{"formula": "SrRh2Si2", "sg": "Fddd", "xc": "DFT (r2SCAN)", "elastic constant C44 [GPa]": 52.7, "elastic constant C55 [GPa]": 63.2, "elastic constant C66 [GPa]": 32.3}
{"formula": "Ba2VO2F5", "sg": "P-1", "xc": "DFT (r2SCAN)", "elastic constant C45 [GPa]": 0.7, "elastic constant C46 [GPa]": -3.2, "elastic constant C56 [GPa]": 1.6}
{"formula": "Sr3Al2As4", "sg": "Pnnm", "xc": "r2SCAN+rVV10", "elastic constant C44 [GPa]": 50.0, "elastic constant C55 [GPa]": 34.6, "elastic constant C66 [GPa]": 27.5}
{"formula": "C7H7N5O2S", "sg": "P-1", "xc": "r2SCAN+rVV10", "elastic constant C44 [GPa]": 3.3, "elastic constant C55 [GPa]": 13.3, "elastic constant C66 [GPa]": 4.5, "elastic constant C14 [GPa]": 1.3, "elastic constant C15 [GPa]": -5.8, "elastic constant C16 [GPa]": -1.8}
{"formula": "ScRh2Si", "sg": "Cmcm", "xc": "DFT (r2SCAN)", "elastic constant C11 [GPa]": 230, "elastic constant C12 [GPa]": 136, "elastic constant C13 [GPa]": 123, "elastic constant C22 [GPa]": 253, "elastic constant C23 [GPa]": 136, "elastic constant C33 [GPa]": 369}
{"formula": "BiGaO3", "sg": "R-3", "xc": "r2SCAN+rVV10", "elastic constant C15 [GPa]": 7.9}
{"formula": "Ca3Pt3Ga8", "sg": "C2/m", "xc": "DFT (r2SCAN)", "elastic constant C46 [GPa]": -9.8}
{"formula": "La6Ge2VS14", "sg": "P3", "xc": "DFT (r2SCAN)", "elastic constant C15 [GPa]": -1.1}
{"formula": "YFeNiGe2", "sg": "I-4m2", "xc": "DFT (r2SCAN)", "elastic constant C11 [GPa]": 183, "elastic constant C12 [GPa]": 82.1, "elastic constant C13 [GPa]": 87.1, "elastic constant C33 [GPa]": 174, "elastic constant C44 [GPa]": 68.0, "elastic constant C66 [GPa]": 49.5}
{"formula": "Ba2Sr13", "sg": "P-1", "xc": "DFT (r2SCAN)", "elastic constant C24 [GPa]": -2.0, "elastic constant C25 [GPa]": 1.3, "elastic constant C26 [GPa]": 4.4, "elastic constant C34 [GPa]": 0.9, "elastic constant C35 [GPa]": -5.3, "elastic constant C36 [GPa]": -0.2}
{"formula": "FeCo6", "sg": "C2/m", "xc": "DFT (r2SCAN)", "elastic constant C44 [GPa]": 148, "elastic constant C55 [GPa]": 128, "elastic constant C66 [GPa]": 73.2, "elastic constant C15 [GPa]": 18.7, "elastic constant C25 [GPa]": 28.2, "elastic constant C35 [GPa]": -46.9}
{"formula": "Ti13S24", "sg": "P-1", "xc": "DFT (r2SCAN)", "elastic constant C24 [GPa]": 20.3, "elastic constant C25 [GPa]": -3.1, "elastic constant C26 [GPa]": -20.8, "elastic constant C34 [GPa]": 17.6, "elastic constant C35 [GPa]": 25.5, "elastic constant C36 [GPa]": 2.2}